Simulation summary

- ScTe2 [P-3m1], (0001) surface: r2SCAN+rVV10 surface energy 0.2 J/m^2
- Al2Hf5N3 [R-3m, #166]: DFT-r2SCAN mean atomic volume 15 A^3/atom
- KNOF2 [Pnma, #62]: DFT-r2SCAN high-frequency dielectric constant ε∞ (r2SCAN) 2.35
- rock-salt YS [Fm-3m]: linear response in PBEsol electron-phonon interaction constant λ 0.58